First-principles data

β-tungsten, Pt at a substitutional site (12-fold site), site fraction 1/32 / rVV10 / energy of substitution -0.35 eV